Nb₂CuO₆ in P1̄, (100) face, 7.3 Å thick; HSE06 (remark: not the ground state); surface energy: 0.66 J/m2
Ag2HgSiSe3Te in Cm, (010) surface, 12.5 Å film; HISS+SOC (remark: doubtful: it includes the strain energy of another functional's geometry); surface energy: 0.26 J/m2
HgCu₂GeS₃Te in Cm, (010) face, 7.9 Å thick; optB88-vdW (remark: doubtful: it includes the strain energy of another functional's geometry); surface energy: 0.46 J/m2
Sn3Ge4C in P3m1, (11-20) surface, 6.1 Å film; PBEsol; surface energy: 0.46 J/m2
La₃N₂S in P3̄m1, (112̄0) face, 7.6 Å thick; vdW-DF3-opt1 (remark: doubtful: it includes the strain energy of another functional's geometry); surface energy: 1.26 J/m2
Y2Ni6B in Fm-3m, (111) surface, 17.8 Å film; PBEsol; surface energy: 1.46 J/m2
MgCu2In in Fm-3m, (110) surface, 8.9 Å film; HSE06 (remark: doubtful: it includes the strain energy of another functional's geometry); surface energy: 0.89 J/m2
Ag3Cu in P4/nmm, (100) surface, 8.5 Å film; mBEEF (remark: doubtful: it includes the strain energy of another functional's geometry); surface energy: 0.92 J/m2
PtBa₆S₅ in C2/m, (010) face, 20.1 Å thick; PET-OMAD-S (machine-learned potential); surface energy: 0.66 J/m2
Al₅CuNi₂ in R3m, (112̄0) face, 6.9 Å thick; r²SCAN; surface energy: 1.39 J/m2
Al₂Th₂C₃ in Pnnm, (010) face, 17.3 Å thick; HSE06 (remark: doubtful: it includes the strain energy of another functional's geometry); surface energy: 2.21 J/m2
IrBaGe in P2₁3, (001) face, 6.7 Å thick; PBEsol; surface energy: 0.87 J/m2
Sn₃Sr₂O₈ in C2/m, (110) face, 11.1 Å thick; r²SCAN+D3(BJ)-ATM (remark: doubtful: it includes the strain energy of another functional's geometry); surface energy: 1.20 J/m2
Ag₂Au₃Ba₃ in Cmcm, (110) face, 8.8 Å thick; HSE06 (remark: doubtful: it includes the strain energy of another functional's geometry); surface energy: 0.54 J/m2
V₂UO₆ in P3̄1m, (112̄0) face, 4.9 Å thick; PBEsol+SOC; surface energy: 0.89 J/m2
AgCu3 in P4/nmm, (100) surface, 8.2 Å film; LDA (remark: doubtful: it includes the strain energy of another functional's geometry); surface energy: 2.09 J/m2
Na₆OTe₂ in P3̄m1, (101̄0) face, 11.8 Å thick; PBEsol; surface energy: 0.39 J/m2
Al₂CuPtRu₂ in P4/mmm, (110) face, 6.4 Å thick; HSE06 (remark: doubtful: it includes the strain energy of another functional's geometry); surface energy: 2.00 J/m2
Ni₅Mo in Cmmm, (100) face, 3.6 Å thick; PET-OMat-S (machine-learned potential); surface energy: 2.39 J/m2
FeRh5Ga4 in P4/mmm, (110) surface, 8.4 Å film; r²SCAN+rVV10; surface energy: 1.86 J/m2
NbTaC₂ in P4/nmm, (100) face, 9.4 Å thick; HSE06 (remark: doubtful: it includes the strain energy of another functional's geometry); surface energy: 3.37 J/m2
Cu₂MgSe₂ in R3̄m, (101̄1) face, 10.0 Å thick; vdW-DF-cx (remark: doubtful: it includes the strain energy of another functional's geometry); surface energy: 0.63 J/m2
HfTlSe₂Cl in P2₁/m, (100) face, 8.2 Å thick; HSE06; surface energy: 0.11 J/m2
ZnNi₂Co in R3̄m, (101̄0) face, 5.8 Å thick; SevenNet-l3i5 (machine-learned potential); surface energy: 1.79 J/m2